Simulation summary

A two-dimensional structure of HfPtSSe3 (both in-plane lattice constants changed by +1%) was studied in MACE-MPA-0+D3(BJ) (machine-learned potential), where its energy relative to the unstrained cell equals 1.992 meV/atom and its mean in-plane stress, positive in tension equals 0.840 N/m.
Within SevenNet-l3i5 (machine-learned potential), MgPt in P213 (-1.5% (001) biaxial strain, out-of-plane dimension fixed) is found to have an energy relative to the unstrained cell of 5.801 meV/atom and a mean in-plane stress, positive in tension of -3.861 GPa.
CoGeNiSi in Pmc21 (under uniaxial strain of -3% in the [100] direction) was studied in MACE-MPA-0 (machine-learned potential), where its energy relative to the unstrained cell equals 2.523 meV/atom and its uniaxial stress, positive in tension equals -2.116 GPa.
baddeleyite (zirconium(IV) oxide) (biaxially strained by -1.5% in the (001) plane) was studied in PBEsol, where its energy relative to the unstrained cell equals 6.697 meV/atom and its mean in-plane stress, positive in tension equals -6.079 GPa.
AlGaIn2N4 in Pc (+1.6% (001) biaxial strain, out-of-plane dimension fixed) was studied in PET-OMat-S+D3(BJ) (machine-learned potential), where its energy relative to the unstrained cell equals 7.890 meV/atom and its mean in-plane stress, positive in tension equals 5.762 GPa.
Within SevenNet-0 (machine-learned potential), fergusonite yttrium orthoniobate in C2/c (ε = +2.25% along [001], all other strain components zero) is found to have an energy relative to the unstrained cell of 4.632 meV/atom and a uniaxial stress, positive in tension of 4.982 GPa.
CdHg2Te4Zn in Pmm2 (under uniaxial strain of -1.2% in the [001] direction) was studied in PBE, where its energy relative to the unstrained cell equals 0.393 meV/atom and its uniaxial stress, positive in tension equals -0.288 GPa.
GaInSSe in P-3m1 (+3.6% (0001) biaxial strain, out-of-plane dimension fixed) was studied in PBE+D3(BJ), where its energy relative to the unstrained cell equals 18.45 meV/atom and its mean in-plane stress, positive in tension equals 3.094 GPa.
Within PBEsol, Ag2Cu3NiSn2 in Amm2 (biaxially strained by +1% in the (001) plane) (remark: doubtful) is found to have an energy relative to the unstrained cell of 1.401 meV/atom.
β-elemental tantalum in P42/mnm (biaxially strained by -1% in the (001) plane) was studied in SevenNet-0 (machine-learned potential), where its energy relative to the unstrained cell equals 2.261 meV/atom and its mean in-plane stress, positive in tension equals -1.955 GPa.
Within AM05, BaBiSr in Imm2 (-3.6% (100) biaxial strain, out-of-plane dimension fixed) is found to have an energy relative to the unstrained cell of 27.11 meV/atom and a mean in-plane stress, positive in tension of -3.155 GPa.
Within SevenNet-0 (machine-learned potential), sodium lanthanum titanate in I-42m (under uniaxial strain of -1.5% in the [001] direction) is found to have an energy relative to the unstrained cell of 2.142 meV/atom and a uniaxial stress, positive in tension of -3.944 GPa.
Within rigid-ion Morse (force field), O6Si2Ti in C2 (under uniaxial strain of -1.2% in the [010] direction) is found to have an energy relative to the unstrained cell of 0.387 meV/atom and a uniaxial stress, positive in tension of -0.703 GPa.
AsB2Sb in P-4m2 (biaxially strained by -1% in the (001) plane) was studied in r2SCAN, where its energy relative to the unstrained cell equals 2.693 meV/atom and its mean in-plane stress, positive in tension equals -2.713 GPa.
Within r2SCAN, MnTe in Fm-3m (+1.5% biaxial strain in the (111) plane, other dimensions held) (remark: not the ground state; doubtful: it includes the strain energy of another functional's geometry) is found to have an energy relative to the unstrained cell of -33.36 meV/atom.
A two-dimensional structure of gallium monoselenide (both in-plane lattice constants changed by -2%) was studied in r2SCAN, where its energy relative to the unstrained cell equals 7.932 meV/atom and its mean in-plane stress, positive in tension equals -2.207 N/m.
Within PET-OMat-S (machine-learned potential), Li2Pd7Pt7 in Cm (biaxially strained by -1.6% in the (010) plane) is found to have an energy relative to the unstrained cell of 6.485 meV/atom and a mean in-plane stress, positive in tension of -4.387 GPa.
Within PET-OMat-S (machine-learned potential), InGaN2 in Cm (+3% uniaxial strain along [001], other dimensions held) is found to have an energy relative to the unstrained cell of 9.887 meV/atom and a uniaxial stress, positive in tension of 7.537 GPa.
Within r2SCAN, H4KN2Rb in Pm (under uniaxial strain of +0.75% in the [100] direction) is found to have an energy relative to the unstrained cell of 0.019 meV/atom and a uniaxial stress, positive in tension of 0.198 GPa.
Within PET-MAD-S 1.6 (machine-learned potential), dilithium oxide in Fm-3m (biaxially strained by +1.2% in the (110) plane) is found to have an energy relative to the unstrained cell of 1.538 meV/atom and a mean in-plane stress, positive in tension of 2.546 GPa.
Within LDA, A-type Y2O3 in P-3m1 (-2% biaxial strain in the (10-10) plane) is found to have an energy relative to the unstrained cell of 5.450 meV/atom and a mean in-plane stress, positive in tension of -3.398 GPa.
AsIn2P in I-42d (ε = +1.5% along [001], all other strain components zero) was studied in PBE, where its energy relative to the unstrained cell equals 1.308 meV/atom and its uniaxial stress, positive in tension equals 1.152 GPa.
B3Co4 in C2/c (under uniaxial strain of +0.5% in the [001] direction) was studied in PET-OMat-S (machine-learned potential), where its energy relative to the unstrained cell equals 0.175 meV/atom and its uniaxial stress, positive in tension equals 1.332 GPa.
BrClCs2I4Sn in I4mm (biaxially strained by +3% in the (001) plane) was studied in LDA, where its energy relative to the unstrained cell equals 5.626 meV/atom and its mean in-plane stress, positive in tension equals 0.749 GPa.
Within MACE-MPA-0 (machine-learned potential), AsFe2Li2P in P4mm (+3% (110) biaxial strain, out-of-plane dimension fixed) is found to have an energy relative to the unstrained cell of 10.73 meV/atom and a mean in-plane stress, positive in tension of 3.728 GPa.
W6Mo in Fmmm (+2% biaxial strain in the (010) plane, other dimensions held) was studied in GFN1-xTB (tight binding), where its energy relative to the unstrained cell equals 22.63 meV/atom and its mean in-plane stress, positive in tension equals 9.703 GPa.
CN4Ti5 in Immm (ε = -2.4% along [001], all other strain components zero) was studied in GFN1-xTB (tight binding), where its energy relative to the unstrained cell equals 6.132 meV/atom and its uniaxial stress, positive in tension equals -9.989 GPa.
Within PET-MAD-S 1.6 (machine-learned potential), niobium monophosphide in P-6m2 (biaxially strained by +1.5% in the (0001) plane) is found to have an energy relative to the unstrained cell of 6.113 meV/atom and a mean in-plane stress, positive in tension of 4.004 GPa.
Al2BiP in R3m (biaxially strained by +0.75% in the (11-20) plane) was studied in PET-OMat-S (machine-learned potential), where its energy relative to the unstrained cell equals 0.920 meV/atom and its mean in-plane stress, positive in tension equals 0.755 GPa.
CuPt-ordered AlInP2 in R3m (under uniaxial strain of +2.25% in the [11-20] direction) was studied in PET-OMat-S+D3(BJ) (machine-learned potential), where its energy relative to the unstrained cell equals 3.308 meV/atom and its uniaxial stress, positive in tension equals 2.086 GPa.
Within PET-OMat-S (machine-learned potential), L10 MnPt (+1.5% shear deformation between [100] and [001]) (remark: doubtful: it relaxed to a cell whose proportions differ from the given one's by over 8%) is found to have an energy relative to the unstrained cell of 0.958 meV/atom and a shear stress of 1.347 GPa.
Within vdW-DF, CdI2-type stannic selenide (+2% (0001) biaxial strain, out-of-plane dimension fixed) is found to have an energy relative to the unstrained cell of 7.365 meV/atom and a mean in-plane stress, positive in tension of 1.829 GPa.